Simulation summary

When an O atom (bonded to 3 Ga; 2.67 Å from the defect) at an O vacancy (charge +2; the missing O was bonded to 1 In and 2 Ga; nearest metals In at 1.9 Å, Ga at 2.0 Å, Ga at 2.6 Å, Ga at 2.7 Å and In at 3.3 Å) in amorphous In-Ga mixed oxide with a molar In-to-Ga ratio of 1:5 is calculated with r2SCAN (remark: not checked against measurements; a learned potential made the glass; includes a lasting rearrangement of the glass; without the cell's charged background, about 0.2 eV higher per unit of positive charge; with the core hole its sign may differ), the initial-state O 1s binding-energy shift (relative to its element's mean in the defect-free film) is 0.44 eV and the initial-state O 1s binding-energy shift (relative to the same atom without the defect) is 0.60 eV.
When an O atom (bonded to 3 In; 3.74 Å from the defect) at interstitial H (charge +1; as a hydroxyl; nearest metals In at 2.5 Å, In at 2.6 Å, In at 2.7 Å, In at 2.8 Å and Zn at 2.9 Å) in amorphous In-Zn oxide (In:Zn = 5:1) is calculated with r2SCAN (remark: not checked against measurements; a learned potential made the glass; without the cell's charged background, about 0.2 eV higher per unit of positive charge; with the core hole its sign may differ), the initial-state O 1s binding-energy shift (relative to its element's mean in the defect-free film) is 0.01 eV and the initial-state O 1s binding-energy shift (relative to the same atom without the defect) is 0.24 eV.
We ran r2SCAN on an O atom (bonded to 3 In and 1 Ga; 3.87 Å from the defect) at interstitial H (charge +1; as a hydroxyl; nearest metals In at 2.5 Å, Zn at 2.5 Å, Zn at 2.5 Å, Ga at 2.8 Å and Zn at 3.1 Å) in InGaZnO4 with an amorphous structure (remark: not checked against measurements; a learned potential made the glass; without the cell's charged background, about 0.2 eV higher per unit of positive charge; with the core hole its sign may differ) and found that its initial-state O 1s binding-energy shift (relative to its element's mean in the defect-free film) is 0.37 eV and its initial-state O 1s binding-energy shift (relative to the same atom without the defect) is 0.12 eV.
We ran r2SCAN on an O atom (bonded to 4 Zn; 2.41 Å from the defect) at interstitial H (charge -1; as a hydroxyl; nearest metals Zn at 2.5 Å, In at 2.5 Å, Zn at 2.5 Å, In at 2.9 Å and Zn at 3.1 Å) in amorphous In-Zn mixed oxide with a molar In-to-Zn ratio of 2:1 (remark: not checked against measurements; a learned potential made the glass; it may ionize in a larger cell; metals trap two of the electrons, and in HSE06 such forms are almost never as stable as charge +1; without the cell's charged background, about 0.2 eV higher per unit of positive charge; with the core hole its sign may differ) and found that its initial-state O 1s binding-energy shift (relative to its element's mean in the defect-free film) is -0.01 eV and its initial-state O 1s binding-energy shift (relative to the same atom without the defect) is 0.10 eV.